Calculated properties

## GeSn₄S₅ (space group I4/mmm)
SevenNet-l3i5 (machine-learned potential) results
mean atomic volume: 24.1 Å^3/atom

## Ge₂SiN₄ (space group Pm)
PBEsol results
mean atomic volume: 12.0 Å^3/atom

## KFe2P2 (space group I4/mmm)
MACE-MPA-0 (machine-learned potential) results
remark: doubtful: it relaxed to a cell whose proportions differ from the given one's by over 8%
mean atomic volume: 18.5 Å^3/atom

## AlGa2As3 (space group P3m1)
LDA results
mean atomic volume: 22.2 Å^3/atom

## InCu₂Ag (space group F4̄3m), at p = 6 GPa
PET-MAD-S 1.6 (machine-learned potential) results
mean atomic volume: 14.7 Å^3/atom

## BaSnF6 (space group R-3), -0.75% biaxial strain in the (0001) plane
PBE results
mean atomic volume: 15.7 Å^3/atom

## Al₂MnO₄ spinel, (001)-plane biaxial strain: -0.8%
rigid-ion Morse (force field) results
mean atomic volume: 9.7 Å^3/atom

## ZnHgSSe (space group Pmm2)
Stillinger-Weber (force field) results
mean atomic volume: 23.9 Å^3/atom

## CdSnO3 (space group C2/m)
PBE results
mean atomic volume: 14.6 Å^3/atom

## LaHfNO2 (space group Pmma), at 9 GPa
MACE-MPA-0+D3(BJ) (machine-learned potential) results
mean atomic volume: 13.3 Å^3/atom

## Al₂TlKCl₈ (space group Cmmm)
PBEsol results
mean atomic volume: 25.5 Å^3/atom

## Ti₄HfN₅ (space group I4/m), under uniaxial strain of -0.8% in the [100] direction
GFN1-xTB (tight binding) results
mean atomic volume: 9.3 Å^3/atom

## Zn₃Hg₂SeTe₄ (space group Imm2), (001)-plane biaxial strain: +3%
PBE results
mean atomic volume: 32.1 Å^3/atom

## Bi₂SnPb (space group R3m)
PBE results
mean atomic volume: 45.2 Å^3/atom

## AlGaAsSb (space group R3m)
PBEsol results
mean atomic volume: 26.2 Å^3/atom

## NbTi₃N₄ (space group R3̄m), (0001)-plane biaxial strain: +1.5%
PET-OMat-S (machine-learned potential) results
mean atomic volume: 10.1 Å^3/atom